Calculated properties

According to r²SCAN+rVV10, YSbS3 (space group No. 11) (T = 600 K) has a lattice contribution to the thermal conductivity along a within one grain of size 100 nm of 1.3 W/m·K, a lattice thermal conductivity along the b axis within a single 100 nm grain of 2.1 W/m·K and an intragrain lattice thermal conductivity along c for a grain size of 100 nm of 1.1 W/m·K.
According to r2SCAN, Ag3SnP7 (space group No. 11) has a wavenumber of the most intense infrared band of 169 1/cm, an I_IR of the strongest band of 77.2 km/mol, a total intensity of the IR-active modes of 490 km/mol and a max. polar LO freq. of 466 1/cm.